Formula; Space group; System; Theory; Result
Pb4Se2STe; Cm; +2% uniaxial strain along [001]; DFT-HSE06; d_max from S to its first coordination shell 3.182 Å
mohite (dicopper tin trisulfide); -; +0.5% uniaxial strain along [001]; DFT-PBEsol; "d_max from S to its first coordination shell 2.520 Å; average transverse strain -0.163 %"
Bi2Sb2SSeTe4; Cm, no. 8; +1% uniaxial strain along [001]; r2SCAN+D3(BJ); "d_max from S to its first coordination shell 2.823 Å; average transverse strain -0.329 %"
ordered HgSe0.75S0.25; Amm2, no. 38; at 3 GPa; DFT-r2SCAN; "d_max from S to its first coordination shell 2.598 Å; volume strain ε_V -5.743 %"